Compound, Space group, Case, Functional, Result
Cu3AgBr4Cl4, C2/m, -, HSE06+D3(BJ), magnetic moment 0.23 μB per atom
δ-Sb2Te, -, (10-10)-plane biaxial strain: -0.75%, rVV10, "density of states within about 0.2 eV of the Fermi level 0.060 states/eV per atom; energy relative to the unstrained cell 0.718 meV/atom; mean in-plane stress, positive in tension -0.454 GPa"